LiMoO2 (P-1) | r2SCAN | mass per unit volume 6.10 g/cc | decomposition energy ΔEd (compound minus competing phases) -9 meV atom⁻¹ | cohesive energy (E_coh) 5.33 eV/atom